Simulation summary

pristine copper (110) substrate, surface Cu atom (bonded to 7 Cu, and to Cl of the adsorbate; 0.1 Å above the adsorbate-free surface's top heavy atom; one of 2 alike) beside the adsorbed product of the step MoO2Cl2 → MoO2Cl* + Cl*, adsorbed at an areal density of 0.93/nm² / r2SCAN on r2SCAN+rVV10 geometries (remark: not fully relaxed in its magnetic state; the product may have lower forms) / ground-state q_Bader(Cu) 0.21 e / Bader atomic charge q(Cu) in the core-hole final state, hole charge counted 0.69 e